formula, space group, system, method, remark, result
trigonal Nb₂WCN₂, "P3m1, trigonal", -, DFT (PBE), -, energy of formation -0.76 eV/atom
tau-boride Ti₃Co₂₀B₆, -, "Coᵢ (q = 0) defect, 29-atom cell, from the pure elements", MACE-MPA-0 (machine-learned potential), -, defect formation energy 2.49 eV
rhombohedral LuAlO₃, "R32, rhombohedral", -, DFT (PBEsol), -, mean electron mass 0.41 m_e
triclinic Ge₂Sb₄SeTe₇, "P1, triclinic", "V_{Te} (q = 0) defect (site 5 of 7), 28-atom cell, from the pure elements", r2SCAN meta-GGA, doubtful: it includes the strain energy of another functional's geometry, defect formation energy 1.31 eV
monoclinic In₅As₃Sb₂, "Cm, monoclinic", -, DFT (PBEsol), -, energy of formation -0.13 eV/atom
trigonal CdHgSe₂, "P3m1, trigonal", "Ga_{Cd} defect, 1 in 9", DFT (PBEsol), -, substitution energy 0.42 eV
AlVC2, P63mc, "neutral Al vacancy, 32-atom cell, from the pure elements", MACE-MPA-0 (machine-learned potential), -, defect formation energy 4.64 eV
trigonal NiCuAl(112̄0), "P3m1, trigonal", 5.4 Å film, DFT (PBE), -, work function 4.24 eV
ThCr2Si2-type LaCo₂P₂(101), -, 3.5 Å film, r2SCAN meta-GGA, doubtful, work function 4.36 eV
orthorhombic CsKTe₃(110), "Cmc2₁, orthorhombic", 6.9 Å film, PW91, -, ionization energy 4.17 eV
orthorhombic Ga₂AlAs₂Sb, "Imm2, orthorhombic", -, LAK, doubtful, mean electron mass 0.10 m_e
rhombohedral In₂Ga₃As₅, "R3m, rhombohedral", -, PET-OMAD-S (machine-learned potential), -, energy of formation -0.24 eV/atom
SnGeSi14, P-42m, "Sb substituting for Si (site 5 of 5), 1 in 28", MACE-MPA-0 (machine-learned potential), -, substitution energy 0.43 eV
Sn2SSe, Pmc21, "sheet, 2 layers", rev-vdW-DF2, -, cleavage energy 0.50 J/m2
In2GaAlSb4, I-42m, -, PET-MAD-S 1.6 (machine-learned potential), -, elastic constant C44 30.73 GPa; Poisson's ratio (Hill average) 0.280; Vickers hardness (empirical estimate) 3.501 GPa; longitudinal speed of sound in a polycrystal 3.795 km/s; transverse speed of sound in a polycrystal 2.097 km/s; elastic Debye temperature 219.1 K
rhombohedral ScGaN₂, "R3̄m, rhombohedral", -, SevenNet-0 (machine-learned potential), -, energy of formation -0.99 eV/atom
monoclinic BiSb₃SeTe₅, "Cm, monoclinic", "V_{Sb} (q = 0) defect (site 3 of 3), 30-atom cell, from the pure elements", vdW-DF-C09, doubtful: it includes the strain energy of another functional's geometry, defect formation energy 1.71 eV
cubic C(110), "Fd3̄m, cubic", "5.0 Å film, hydrogen-capped", DFT (PBEsol), -, ionization energy 3.48 eV
AlBCO, P3m1, "sheet, 3 layers", DFT-LDA, doubtful, ionization energy 3.44 eV
tetragonal CoNiSi₄(101), "P4/mmm, tetragonal", 12.3 Å film, revPBE, doubtful: it includes the strain energy of another functional's geometry, surface energy 1.19 J/m2
trigonal SnPt₂Se₆, "P3̄m1, trigonal", "V_{Sn} (q = 0) defect, 36-atom cell, from the pure elements", rev-vdW-DF2, -, defect formation energy 3.20 eV
orthorhombic Mn₂RuGe(100), "Ama2, orthorhombic", 6.1 Å film, DFT (PBE), -, density of states within about 0.2 eV of the Fermi level 1.014 states/eV per atom; spin polarisation near the Fermi level 17.26 %; largest spin moment on one atom 3.067 μB
HfTaTi2Ge4Si4, C222, -, DFT (PBE), -, volume 15.9 Å³/atom
orthorhombic AlBN₂(010), "Pmc2₁, orthorhombic", 5.0 Å film, DFT (PBE), -, electron affinity 4.02 eV